DFT results

compound & space group & case & theory & remark & result & expt. \\
\hline
MgZn2Te3 & P3m1 & (11-20) surface, 4.4 Å film & r2SCAN & - & E$_{surf}$ 0.27 J/m^2 & - \\
In$_{2}$TeS$_{2}$ & Cc, monoclinic & - & PBEsol & - & m$_{h}$* (harmonic average over directions) 0.832 m_e; modulus of rigidity (Hill average) 13.33 GPa; Young's modulus (Voigt–Reuss–Hill average) 33.82 GPa; largest normal-mode wavenumber at the simulation cell's Brillouin-zone center 328.6 1/cm; energy relative to the composition-weighted average of In$_{2}$S$_{3}$ and In$_{2}$Te$_{3}$ in their Imm2 forms 10.82 meV atom⁻¹; ν$_{H}$ 0.268 & - \\
L12 HfRh$_{3}$ & - & Sc replacing Hf (Sc$_{\mathrm{Hf}}$), 1 in 8 & revTPSS & doubtful: it includes the strain energy of another functional's geometry & substitutional energy 0.84 eV & - \\
Ag$_{2}$Ga$_{2}$SeS$_{3}$ & C2, monoclinic & - & PBEsol & - & largest normal-mode wavenumber at the simulation cell's Brillouin-zone center 355.9 1/cm; energy relative to the composition-weighted average of AgGaS$_{2}$ and AgGaSe$_{2}$ in their I-42d forms 2.618 meV atom⁻¹ & - \\
AgAlSSe (010) surface & Cc, monoclinic & 12.5 Å film & PBE & - & electron affinity (EA) 4.08 eV & - \\
α-tungsten disilicide (001) surface & - & 11.7 Å film & revPBE & - & electronic DOS in a window of about ±0.2 eV centered on the Fermi energy 0.483 states/eV per atom & - \\
Pb4SSeTe2 & P-1, no. 2 & Se(Pb)^0 (next to 1 S, 2 Se and 3 Te), 32-atom cell, chemical potentials of the pure elements & PBE & - & E$_{form}$ 1.83 eV & - \\
Ge3Si3N8 & R-3m & neutral Ge vacancy (4-fold site), 28-atom cell & PBEsol & - & total spin magnetic moment of the cell 0.001 μB; largest local magnetic moment (spin contribution) 0.204 μB & - \\
InGaAlP$_{3}$ (indium gallium aluminum phosphide) & P3m1, trigonal & - & PBE & doubtful & low-frequency dielectric constant 12.7 & - \\
Al$_{4}$PAs$_{2}$Sb (11-20) surface & R3m, rhombohedral & 4.1 Å film & PBEsol & - & IP 5.60 eV & - \\
intermetallic W$_{5}$Mo$_{2}$ (100) surface & Fmmm, orthorhombic & 7.9 Å film & r2SCAN & - & WF 4.19 eV & - \\
barium tritelluride & P-42$_{1}$m, tetragonal & - & PBE & - & atomic volume 35.7 Å³/atom & - \\
TiHfCN & R-3m, rhombohedral & - & MACE-MPA-0 (machine-learned potential) & - & softest optical mode frequency at q = 0 (negative if unstable) 90.42 1/cm & - \\
InSb & - & (110) film, about 14 Å thick, with N for the outermost Sb & LDA & - & nearest-neighbor distance averaged over all atoms 2.492 Å; thickness t measured between outermost atomic centres 9.752 Å; nearest-neighbor distance between a substituted site and the rest of the film 2.109 Å & - \\
intermetallic Mn$_{2}$Fe$_{3}$Pt$_{3}$Ni$_{4}$ & Pm, monoclinic & - & r2SCAN & doubtful: it includes the strain energy of another functional's geometry & ΔH$_{f}$ -0.23 eV/atom & - \\
intermetallic Li$_{5}$In$_{4}$ & - & (0001) surface slab, about 9 Å thick ({111} on the underlying cubic axes), with Zn for the outermost Li & PBEsol & - & nearest-neighbor distance averaged over all atoms 2.752 Å; thickness t measured between outermost atomic centres 7.474 Å; nearest-neighbor distance between a substituted site and the rest of the film 2.669 Å & - \\
barium calcium tungstate & I4/m, tetragonal & neutral vacancy on the Ca sublattice (V$_{\mathrm{Ca}}$), 40-atom cell & r2SCAN & - & total spin magnetic moment of the cell 2 μB; largest local magnetic moment (spin contribution) 0.135 μB & - \\
CrW$_{3}$C$_{2}$N$_{2}$ & Fmm2, orthorhombic & neutral vacancy on the W sublattice (V$_{\mathrm{W}}$) (next to 4 C and 2 N), under -2.4% of biaxial strain in the (001) plane (on the ordered crystal's own axes), 24-atom cell, from the pure elements & PBEsol & - & E$_{form}$ 3.75 eV & - \\
Ti$_{5}$C$_{2}$N$_{3}$ (010) surface & Immm, orthorhombic & 4.3 Å film & PBE & - & nearest-neighbor distance averaged over all atoms 2.069 Å; z$_{max}$ − z$_{min}$ of the slab's atomic positions 2.280 Å; smallest interatomic separation 1.999 Å & - \\
cesium hexafluoroniobate (11-20) surface & R-3, rhombohedral & 12.0 Å film & rSCAN & - & electron affinity (EA) 4.06 eV & - \\
SnGeSTe (11-20) surface & R3m, rhombohedral & 8.2 Å film & PBEsol & - & E$_{surf}$ 0.28 J/m^2 & - \\
2H-tin disulfide & P-3m1, trigonal & 2D sheet, 2 layers & PBE+D3(BJ) & - & IP 6.74 eV & SnS2 (P-3m1): ionisation energy 6.44 eV (single crystal, 300 K, slight surface contamination, possible band bending, XPS) \\
TaNbO$_{5}$ (tantalum niobium oxide) & P2/m, monoclinic & - & revPBE & - & atomic volume 18.4 Å³/atom & - \\
nickel monoaluminide & R-3m, rhombohedral & neutral vacancy on the Al sublattice (V$_{\mathrm{Al}}$), 32-atom cell, Ni-rich & MACE-MPA-0 (machine-learned potential) & - & E$_{form}$ 0.83 eV & - \\